Calculated properties

compound  space group  system  functional  remark  result
Ca4AsP11  P1, no. 1  +1% (100) biaxial strain  DSH  -  calculated energy band gap 1.9 eV
RbMgBiBr6  P312, no. 149  -  AM05  doubtful: it relaxed to a cell whose proportions differ from the given one's by over 8%  hole conductivity effective mass (directional harmonic mean) 2.190 m0